Computed values

NCCHO on the (111) surface of copper; r2SCAN+rVV10//rev-vdW-DF2 (remark: the same calculation in rev-vdW-DF2 missed its lab check); adsorption energy (negative if bound) -1.13 eV; formation energy (against NH3(g), CH4(g), H2O(g) and H2(g)) 5.40 eV
isolated Rh adatom on Rh(111) with 0.25 ML of Cr substituted into the surface layer; RPBE (remark: the same calculation in r2SCAN+rVV10 missed its lab check on metal adatoms; the program warned about an electronic state; the added element's arrangement is assumed); adsorption energy from the free atom (negative if bound) -4.110 eV
Al(EtCp)I adsorbed on Al/Ir-terminated IrAl(110); RPBE//rev-vdW-DF2 (remark: the same calculation in rev-vdW-DF2 missed its lab check; some starts fell apart, so it may be short-lived); formation energy (against Al(s), CH4(g), HI(g) and H2(g)) 5.54 eV
isolated N atom on free-standing pristine single-layer 1H-WS2; r2SCAN+rVV10 (remark: barely checked against measurements; a lower state that displaces an atom of the sheet isn't counted); binding energy (at its deepest site, against the free atom, positive if bound) 0.96 eV; energy relative to ½ N2 (at its deepest site) 3.81 eV
BP (F-43m), extrinsic stacking fault on (111), repeated every 50 Å; r²SCAN (remark: not checked against measurements; a shift away from the gap comes only from the repetition); calculated band gap narrowing 0.008 eV; valence band edge relative to the perfect crystal's 0.046 eV; conduction band edge relative to the perfect crystal's 0.038 eV
SiClF(a) → SiF(a) + Cl(a) on the Si-terminated (111) face of CoSi2; harmonic transition-state theory on r2SCAN+rVV10//rev-vdW-DF2 (remark: the same calculation in rev-vdW-DF2 missed its lab check on barriers); log10 of the forward rate constant in s⁻¹ (200 °C) 3.3; log10 of the forward rate constant in s⁻¹ (300 °C) 5.0; log10 of the forward rate constant in s⁻¹ (400 °C) 6.1; log10 of the backward rate constant in s⁻¹ (300 °C, per site at unit coverages) 3.9
monoclinic HfO2 (P21/c), Al on Hf's site next to interstitial H, net spin 1 μB at charge -1 and 0 μB at charge -2, in a metastable form at charge -1; DD-r2SCAN (remark: one charge is never the lowest (negative U); it has rearranged away from the named sites; such values missed their lab check); vertical emission energy if radiative (electron capture at charge -1) 1.30 eV; vertical photoionization energy (electron release from charge -2) 5.06 eV
the aqueous cleavage of the Si-N bond of Si(NH2)2(OH)-NHSiH3 (a cluster model of silicon nitride) by water (helped by F⁻), 3 further explicit waters, etchant at 1 mol/L, associative path; r2SCAN-D4/SMD//B3LYP-D4 (remark: this method missed its lab check); Gibbs energy of the fourth intermediate relative to the separated reactants (adduct, 25 °C) 12.7 kJ/mol; Gibbs energy of the fifth transition state relative to the separated reactants (Si-N breaks, 25 °C) 30.7 kJ/mol; Gibbs energy of the product complex relative to the separated reactants (25 °C) -18.9 kJ/mol